[HSE06 hybrid DFT] Mo2Ru in I4/mmm, in the Ta2Ru lattice: density of states N(E) averaged over approximately EF ± 0.2 eV = 0.902 states/eV per atom, avg. Fermi velocity vF = 4.969 10⁵ m/s
[DFT (PBEsol)] O3PtSr in P63mc: elastic constant C44 = -1.61 GPa
[r2SCAN meta-GGA] HgMgS3Zn in Cm (remark: doubtful): average lattice thermal conductivity at 300 K = 2.856 W/(m K), orientation-averaged phonon thermal conductivity at 300 K for isotopically pure material = 2.902 W/(m K)
[BEEF-vdW] Cs3RbAuBr3 in Amm2: hole conductivity effective mass (directional harmonic mean) = 3.838 m_e, mixing energy relative to Cs4AuBr3 and Rb4AuBr3 in the Cmmm structure = 3.165 meV atom⁻¹
[MEAM (force field)] CoNi5 in P4/mmm: shear modulus (VRH average) = 94.12 GPa, VRH-averaged elastic modulus E = 243.2 GPa, elastic constant C11 = 342.6 GPa, elastic constant C12 = 87.13 GPa, elastic constant C13 = 155.1 GPa, elastic constant C33 = 271.4 GPa
[r2SCAN meta-GGA] As3B4GaPSb in P1: cell volume per atom = 15.6 Å³ per atom
[MACE-MPA-0 (machine-learned potential)] Cs2NaFeCl6 double perovskite in Fm-3m, +0.75% shear strain between [001] and [110]: elastic strain energy = 0.041 meV atom⁻¹, shearing stress = 0.066 GPa
[SevenNet-l3i5 (machine-learned potential)] Cr2V in Fd-3m: lowest zone-centre optic mode frequency (negative when imaginary) = 167.6 cm^-1
[DFT (PBEsol)] Ru2V in Immm, (100) biaxial strain, ε = +1.6%: lowest zone-centre optic mode frequency (negative when imaginary) = 80.52 cm^-1
[HSE06 hybrid DFT] ordered Mg0.25Cd0.5Hg0.25S0.5Se0.5 in Pm: mean bond length at the Cd site for 4-fold coordination = 2.602 Å, mean bond length at the Mg site for 4-fold coordination = 2.524 Å
[HSE06 hybrid DFT] AlGa3N2AsSb in Pmm2: density of states N(E) averaged over approximately EF ± 0.4 eV = 0.111 states/eV per atom, maximum zone-centre phonon frequency ω_max of the modelled cell = 510.6 cm^-1
[PET-OMat-S (machine-learned potential)] Rb2K2BeP2 in R3m: formation enthalpy = -0.36 eV/atom
[PET-OMat-S (machine-learned potential)] BiIn4Ni in P4/mmm: elastic constant C44 = 9.94 GPa, Poisson's ratio (Voigt–Reuss–Hill average) = 0.352, polycrystalline longitudinal elastic wave velocity vl = 3.000 km/s, transverse wave speed cT in a polycrystalline solid = 1.434 km/s, θD from elastic constants = 161.7 K
[GFN1-xTB (tight binding)] omega-phase Ti, -2.4% uniaxial strain parallel to [1-100]: lowest zone-centre optic mode frequency (negative when imaginary) = -54.43 cm^-1
[DFT (PBEsol)] O6RuScSr2 in Fm-3m (remark: not the ground state): magnetic moment = 0.24 μB per atom
[Stillinger-Weber (force field)] Cd4Hg2STe5 in P3m1, (0001) biaxial strain, ε = -1%: cell volume per atom = 31.8 Å³ per atom